We ran DFT (r2SCAN) on LaSnZn in P-6m2 and found that its volume is 26.4 Å³/atom.

When CoGa10La2 in I4/mmm is calculated with DFT (r2SCAN), the volume is 18.9 Å³/atom.

We ran DFT (r2SCAN) on AsCoZr in F-43m and found that its volume is 16.3 Å³/atom.

We ran DFT (r2SCAN) on B2Ca3Ni6Pd in R-3m and found that its volume is 13.7 Å³/atom.

We ran DFT (r2SCAN) on F5HgPd in C2/c and found that its volume is 14.6 Å³/atom.

We ran r²SCAN+rVV10 on As2GeLa4 in I-42d and found that its volume is 28.1 Å³/atom.

When CNiSr in P4/nmm is calculated with r²SCAN+rVV10, the volume is 17.6 Å³/atom.

We ran r²SCAN+U on Cl6CoNa3 in P-1 and found that its volume is 24.1 Å³/atom.